First-principles data

PBEsol on HSE06 geometries run on SiO₂/4H-SiC(11̄00), interstitial H (charge +1; 2.9 Å into the 4H-SiC from the interface; nearest its centre are H at 0.0 Å, C at 1.1 Å and Si at 1.7 Å) in a stack (remark: atoms' shifts narrowly missed their lab check; one small model of the interface) finished: defect-induced initial-state C 1s core-level shift for one atom 3.1 Å from the defect center = 0.50 eV, defect-induced initial-state Si 2p core-level shift for one atom 3.2 Å from the defect center = 0.58 eV, defect-induced initial-state C 1s core-level shift for one atom 3.2 Å from the defect center = 0.43 eV